{"compound": "NbRh", "space_group": "Pmma", "method": "r2SCAN meta-GGA", "ρλ along the worst axis [×10⁻¹⁶ Ω m²]": 8.42}